Calculated properties

crystal, symmetry, case, method, remark, result
Ir₂Ca₃Si₄, "C2/m, monoclinic", "substitutional sodium impurity at the calcium site (8-fold site), 1 of 9 replaced", HSE, -, energy of substitution 1.26 eV
PdIr₂Fe, "R3̄m, rhombohedral", -, r²SCAN, -, average DOS within approximately ±0.2 eV of the Fermi level 1.023 states/eV per atom; Fermi velocity averaged over the Fermi surface 4.308 10⁵ m/s; degree of spin polarisation around E_F 18.87 %; maximum site-projected spin moment 2.871 μB
Co2GaGe, Fm-3m, "(110) surface, 8.1 Å film", LDA, -, workfunction 4.89 eV
Ga₂MoTa₃C₂, "P3m1, trigonal", "(112̄0)-oriented surface, 7.7 Å thick", r2SCAN+SOC, -, workfunction 3.99 eV
Sn₂VSe₆, "P3̄1m, trigonal", "ultrathin sheet, 1L", LDA, -, workfunction 5.97 eV
Ta5W4Mo, P4/mmm, "Hf substituting for Ta (site 3 of 3), 1 in 20", GGA-PBEsol, -, energy of substitution 0.57 eV
Mo₂TaTi, "Cmcm, orthorhombic", "(010)-oriented surface, 8.9 Å thick", r²SCAN, -, average DOS within approximately ±0.2 eV of the Fermi level 1.039 states/eV per atom
Au₃Pt, "C2/m, monoclinic", "neutral gold vacancy (site 2 of 3), 32 atoms/cell", r²SCAN, -, "avg. 1NN radial relaxation around the defect (+ outward, − inward) -0.058 Å; maximum host-atom displacement 0.135 Å"
CrMoF6, R-3, "V substituting for Mo, 1 in 4", r2SCAN+rVV10, -, calculated E_LUMO − E_HOMO 0.506 eV
anti-rutile Ti₂N, -, "substitutional indium impurity at the titanium site, 1 of 16 replaced", PET-MAD-S 1.6 (machine-learned potential), -, energy of substitution 3.47 eV
TlRuTeO₆, "P312, trigonal", "neutral helium in an interstitial position, 27 atoms/cell", GGA-PBEsol, -, maximum host-atom displacement 0.074 Å
CoZr₂Si₂, "C2/m, monoclinic", "(010)-oriented surface, 7.7 Å thick", HSE, -, workfunction 4.20 eV
Cs4AuHCl2, P2/m, "O substituting for Cl (site 1 of 2), 1 in 8", GGA-PBEsol, -, total spin magnetic moment of the cell 1 μB; maximum site-projected spin moment 0.593 μB
Ca₅Ge₃, "I4/mcm, tetragonal", "neutral germanium interstitial, 32 atoms/cell", GGA-PBEsol, "doubtful: the average over energy may be far from the value at the Fermi level itself, and can even change the other way", average DOS within approximately ±0.4 eV of the Fermi level 0.411 states/eV per atom
VNb₇, "I4/mmm, tetragonal", "neutral niobium vacancy (next to 13 Nb and 1 V), in the vanadium-rich limit, using a cell of 32 atoms", r²SCAN, -, E_f 2.79 eV
CrNb₄Si₃, -, "(101) slab, approximately 9 Å thick, with V on the outermost Nb sites", r²SCAN, -, workfunction 4.38 eV
RaB₂SnO₆, "R3̄, rhombohedral", "substitutional nitrogen impurity at the oxygen site, 1 of 18 replaced", rMS-RPBEl, doubtful: it includes the strain energy of another functional's geometry, energy of substitution 4.53 eV
L12 Ni₃Si, -, "substitutional titanium impurity at the nickel site, 1 of 24 replaced", GGA-PBEsol, -, average DOS within approximately ±0.4 eV of the Fermi level 0.590 states/eV per atom
Cs2TaF2Br4, C2/m, "(110) surface, 12.2 Å film", HSE, doubtful: it includes the strain energy of another functional's geometry, surface formation energy 0.05 J m⁻²
In₅PtY₃, "P6̄2m, hexagonal", "(101̄0)-oriented surface, 6.4 Å thick", r2SCAN+SOC, doubtful, average DOS within approximately ±0.2 eV of the Fermi level 0.827 states/eV per atom
CoV₂BaO₈, "P3̄, trigonal", "(112̄0)-oriented surface, 7.7 Å thick", GGA-PBEsol, -, average DOS within approximately ±0.2 eV of the Fermi level 0.278 states/eV per atom; degree of spin polarisation around E_F -89.00 %; maximum site-projected spin moment 1.855 μB
Cu₂La₂O₅, "Pbam, orthorhombic", "(010)-oriented surface, 20.8 Å thick", r2SCAN+D3(BJ), -, surface formation energy 0.99 J m⁻²
Cs2GeCl5Br, I4mm, "(100) surface, 14.7 Å film", HSE, -, calculated VBM–CBM gap 3.29 eV
RhFeTi₄, "P4/mmm, tetragonal", "(110)-oriented surface, 6.4 Å thick", vdW-DF2, -, average DOS within approximately ±0.2 eV of the Fermi level 1.333 states/eV per atom
ordered In₀.₂Ga₀.₈As, "Cm, monoclinic", "(010)-oriented surface, 6.1 Å thick", HSE, -, ionization potential (IP) 5.39 eV
TaIr, Pmma, "V substituting for Ir (site 2 of 2), 16.7% V", HSE, -, average DOS within approximately ±0.4 eV of the Fermi level 0.507 states/eV per atom
Zn2SSe, Pm, "neutral Se-on-S antisite (site 3 of 4), 32-atom cell, from the pure elements", HSE, -, E_f 0.22 eV
IrZrAs, "Imm2, orthorhombic", -, r²SCAN, -, lattice constant a 4.143 Å; lattice parameter b 6.955 Å; c 7.250 Å
ZnTi₃N, "P6₃/mmc, hexagonal", -, LDA, -, average DOS within approximately ±0.2 eV of the Fermi level 0.414 states/eV per atom
Mo₂WNb₂S₁₀, -, ultrathin sheet, r²SCAN, -, lattice constant a 3.267 Å; lattice parameter b 28.29 Å; thickness between the outermost atoms 3.109 Å
γ-Li₃PS₄, -, "substitutional nitrogen impurity at the sulfur site (site 2 of 3), 1 of 16 replaced", revPBE0, -, calculated E_LUMO − E_HOMO 2.346 eV; total spin magnetic moment of the cell 1 μB; maximum site-projected spin moment 0.520 μB
BaAu2Sn, P63/mmc, "Pb substituting for Sn, 1 in 8", r²SCAN, -, energy of substitution 0.29 eV